Simulation summary

| Crystal | Symmetry | Theory | Bulk modulus [GPa] |
|---|---|---|---|
| RuIr₂Si₂ | P-3m1 | HSE06 | 264 |
| SmNiRuGe₂ | I-4m2 | MACE-MPA-0 (machine-learned potential) | 104 |